Computed values

We ran transition-state theory on PBEsol on an isolated Sn adatom at the A-type step (square microfacet) of Pt(111) (remark: the same calculation in r2SCAN+rVV10 missed its lab check on barriers) and found that its k_hop,down per path (T = 25 °C) is 950000 s⁻¹, its k_hop,down per path (T = 100 °C) is 1.7e+07 s⁻¹, its k_hop,down per path (T = 250 °C) is 4.6e+08 s⁻¹ and its k_hop,down per path (T = 400 °C) is 2.9e+09 s⁻¹.
We ran transition-state theory on PBEsol on In adatom at a close-packed Nb(110) step (remark: the same calculation in r2SCAN+rVV10 missed its lab check on barriers) and found that its k_hop,down per path (T = 25 °C) is 180 s⁻¹, its k_hop,down per path (T = 100 °C) is 18000 s⁻¹, its k_hop,down per path (T = 250 °C) is 3.5e+06 s⁻¹ and its k_hop,down per path (T = 400 °C) is 6.6e+07 s⁻¹.
When an individual Al adatom at the Rh(111) B-step with triangular microfacets is calculated with transition-state theory on r2SCAN+rVV10 with PBEsol's prefactor (remark: this method missed its lab check on barriers; the slab's magnetism may be an artefact), the k_hop,down per path (T = 25 °C) is 470 s⁻¹, the k_hop,down per path (T = 100 °C) is 47000 s⁻¹, the k_hop,down per path (T = 250 °C) is 8.9e+06 s⁻¹ and the k_hop,down per path (T = 400 °C) is 1.6e+08 s⁻¹.
When an individual Pt adatom at the Al(111) B-step with triangular microfacets is calculated with transition-state theory on r2SCAN+rVV10 (remark: this method missed its lab check on barriers; the adatom is metastable, as it's lower once it enters or rearranges the surface), the k_hop,down per path (T = 25 °C) is 0.26 s⁻¹, the k_hop,down per path (T = 100 °C) is 100 s⁻¹, the k_hop,down per path (T = 250 °C) is 95000 s⁻¹ and the k_hop,down per path (T = 400 °C) is 4.1e+06 s⁻¹.
When an individual Sn adatom at the Ru(0001) B-step with triangular microfacets is calculated with transition-state theory on PBEsol (remark: the same calculation in r2SCAN+rVV10 missed its lab check on barriers), the k_hop,down per path (T = 25 °C) is 230 s⁻¹, the k_hop,down per path (T = 100 °C) is 20000 s⁻¹, the k_hop,down per path (T = 250 °C) is 3.2e+06 s⁻¹ and the k_hop,down per path (T = 400 °C) is 5.2e+07 s⁻¹.
We ran transition-state theory on PBEsol with r2SCAN+rVV10's prefactor on Mn adatom at a close-packed Ag(100) step (remark: the same calculation in r2SCAN+rVV10 missed its lab check on barriers) and found that its k_hop,down per path (T = 25 °C) is 0.066 s⁻¹, its k_hop,down per path (T = 100 °C) is 39 s⁻¹, its k_hop,down per path (T = 250 °C) is 54000 s⁻¹ and its k_hop,down per path (T = 400 °C) is 3e+06 s⁻¹.
We ran transition-state theory on r2SCAN+rVV10 on an individual Ag adatom at the Mg(0001) B-step with triangular microfacets (remark: this method missed its lab check on barriers; the adatom is metastable, as it's lower once it enters or rearranges the surface) and found that its k_hop,down per path (T = 25 °C) is 1.2e+07 s⁻¹, its k_hop,down per path (T = 100 °C) is 1.3e+08 s⁻¹, its k_hop,down per path (T = 250 °C) is 1.9e+09 s⁻¹ and its k_hop,down per path (T = 400 °C) is 8.6e+09 s⁻¹.
We ran transition-state theory on r2SCAN+rVV10 on an isolated Fe adatom at the A-type step (square microfacet) of Ir(111) (remark: this method missed its lab check on barriers) and found that its k_hop,down per path (T = 25 °C) is 50000 s⁻¹, its k_hop,down per path (T = 100 °C) is 1.8e+06 s⁻¹, its k_hop,down per path (T = 250 °C) is 1.1e+08 s⁻¹ and its k_hop,down per path (T = 400 °C) is 1.1e+09 s⁻¹.